DFT results

According to DFT (r2SCAN), a MgTiO2(0001) slab (space group P-6m2) has a surface energy per unit area of 1.64 J/m².
According to r²SCAN+rVV10, the (0001) surface of NiPtTe2 (space group R3m) (no spin) has a surface energy per unit area of 0.31 J/m².
According to r²SCAN+rVV10, SrNb2Se4 (space group Pbcm) has a ρ_calc of 5.88 g/cm³, a decomposition energy (negative if stable) of 23 meV/atom and an E_coh per atom of 5.16 eV/atom.
According to DFT (r2SCAN), an AgAlSnSe4(100) slab (space group I-4) has a surface energy per unit area of 0.44 J/m².
At the DFT (r2SCAN) level, the (10-11) surface of Y4AgGe2Si3 (space group R-3m) shows a surface energy per unit area of 1.20 J/m².
At the the study of a defect (r²SCAN, against HSE06's band edges, with one trapped carrier's self-interaction removed) level, Na substituting for Sr in Sr3PtTi2O9 (space group P-3c1) shows a mid-gap defect formation energy in the most favourable chemical-potential limit of 0.59 eV.
At the r²SCAN+U+rVV10 level, MgMo3F20 (space group P-1) shows an incompressibility of 18 GPa.
At the DFT (r2SCAN) level, Na2Mg5Al18O32F2 (space group R-3m) shows a net spin moment of 0.00 Bohr magnetons per atom.